DFT results

asymmetric high-angle Σ27 GB in fcc Cu (35.4°) with (1 4̄ 1) and (1̄1 4̄ 5) terminating planes and interstitial O, site at rank 3 of 91 in descending stability according to a machine-learned interatomic potential, solute atoms per area 1.23 nm⁻² by r2SCAN (remark: not checked against measurements) => ΔE_seg (reference: solute at its most stable site in bulk Cu, negative = favourable) -1.44 eV